DFT results

Within HSE06, sodium aluminum tin sulfide (NaAlSnS₄) in I4̄ is found to have a formation energy of -0.95 eV/atom.
YTiRu₂ intermetallic in P4/mmm was studied in PET-OMat-S (machine-learned potential), where its formation energy equals -0.46 eV/atom.
Within LDA, rubidium zinc tin telluride (Rb₂ZnSnTe₄) in I4̄2m (remark: doubtful: it includes the strain energy of another functional's geometry) is found to have a formation energy of -0.58 eV/atom.
SrAgPtSi2 in I-4m2 was studied in SevenNet-l3i5 (machine-learned potential), where its formation energy equals -0.56 eV/atom.
Within HSE06, SrHg₂Mg₂ intermetallic in I4/mmm is found to have a formation energy of -0.39 eV/atom.
Within HSE06, SrCaMgPSb in Cmc21 is found to have a formation energy of -1.12 eV/atom.
Within LDA, distrontium diphosphate in C2/m (remark: doubtful: it includes the strain energy of another functional's geometry) is found to have a formation energy of -3.09 eV/atom.
Zn4S3Te in P-4m2 was studied in PBEsol, where its formation energy equals -0.68 eV/atom.
Within PBEsol, ZnLa2 in P4/mmm is found to have a formation energy of -0.18 eV/atom.
Cu₂ZnSiO₄ in C2/m was studied in RPA@r2SCAN, where its formation energy equals -1.69 eV/atom.
Within r2SCAN-L, Pb3MgSnS5 in R3m is found to have a formation energy of -0.79 eV/atom.
Within LDA, rubidium zinc phosphide (RbZnP) in P4/nmm is found to have a formation energy of -0.43 eV/atom.
Au₂AgIn₂Sn intermetallic in P4̄m2 was studied in LDA (remark: doubtful: it includes the strain energy of another functional's geometry), where its formation energy equals -0.07 eV/atom.
Within LDA, magnesium lead sulfide (MgPb₄S₅) in R3m is found to have a formation energy of -0.60 eV/atom.
calcium yttrium scandium selenide (Ca₄YScSe₆) in C2/m was studied in r2SCAN+SOC, where its formation energy equals -2.15 eV/atom.
Within HSE06, WMoPt₂ intermetallic in I4/mmm (remark: doubtful: it includes the strain energy of another functional's geometry) is found to have a formation energy of -0.25 eV/atom.
sodium potassium selenide (NaKSe) in F4̄3m was studied in PBEsol, where its formation energy equals -1.02 eV/atom.
Ge2N2O in Cmc21 was studied in r2SCAN+D3(BJ) (remark: doubtful: it includes the strain energy of another functional's geometry), where its formation energy equals -0.69 eV/atom.
W2IrRu in Cmmm was studied in RPA@r2SCAN, where its formation energy equals -0.12 eV/atom.
NbPdAl in I4mm was studied in PBEsol, where its formation energy equals -0.59 eV/atom.
Within PET-OMAD-S (machine-learned potential), PbGeP2 in I-42d is found to have a formation energy of 0.12 eV/atom.
Within HSE06, AgCuAl₄ intermetallic in P4/mcc is found to have a formation energy of -0.04 eV/atom.
YPdCu₄ intermetallic in R3m was studied in r2SCAN+SOC, where its formation energy equals -0.31 eV/atom.
PdAuAgIn intermetallic in I4̄m2 was studied in PBEsol, where its formation energy equals -0.28 eV/atom.